First-principles data

formula, symmetry, system, theory, remark, result
monoclinic NaInW2O8 (sodium indium tungstate), P2/c, "(010) face, terminated by 4 O over NaIn, from the bulk band edges", HSE06 hybrid DFT, -, ionization potential (IP) 8.07 eV
tetragonal ZnCN2 (zinc cyanamide), I-42d, Li replacing Zn, r²SCAN with HSE06 band edges, further charges may be stable, "zero-phonon line for electron capture in charge state 0 3.81 eV; relaxation energy for electron capture in charge state 0 0.85 eV; mean phonon energy Eph for capture of an electron by the 0 charge state 44 meV; S (Huang–Rhys, lower bound) for e⁻ capture at q = 0 19.2; classical electron capture barrier ΔEb (initial charge 0) 2.55 eV; peak photon energy emitted if electron capture by the 0 charge state is radiative 2.95 eV"
monoclinic barium bismuthate, C2/m, "(20-1) face, terminated by half a layer of Bi over 2 O, from the bulk band edges", HSE06 hybrid DFT, -, ionization potential (IP) 3.60 eV
rhombohedral Bi6O12Se, R-3, "F replacing O, 18f (0.04, 0.16, 0.89), at equilibrium with the competing phases the host would decompose into", r²SCAN with HSE06 band edges, further charges may be stable, formation energy E_f of the defect with charge +1 for a Fermi level at the top of the valence band -1.23 eV; formation energy E_f of the defect with charge -1 for a Fermi level at the top of the valence band 1.32 eV